Calculated properties

When Mg2CdS3 [Cmc2_1] (temperature: 600, bands: hse06, carriers: electrons, doping: 19) is calculated with phonons at Γ and the response to a field (r2SCAN+rVV10), the static permittivity, as AMSET was given it is 7.0 and the polar phonon's effective energy is 44 meV.
We ran phonons at Γ and the response to a field (r2SCAN+rVV10) on CaCdSeS [P3m1] and found that its static permittivity, as AMSET was given it is 9.8 and its polar phonon's effective energy is 31 meV.